First-principles data

Pt3Ti2ZrSi3 (space group P3m1, no. 156), -1% equibiaxial strain in (0001) by HLE16 -> calculated band-gap energy 0.73 eV
ZnSn2PbTe4 (space group P2/m, no. 10) by DFT (PBEsol) -> formation energy per atom -0.24 eV per atom